{"compound": "calcium palladium indium silicide (Ca₂Pd₄InSi₃)", "space_group": "#115", "method": "DFT-r2SCAN", "width of the photon-energy range with hyperbolic dispersion [eV]": 0.00, "average interband contribution to Im(ε) in the 800–2500 nm range": 39}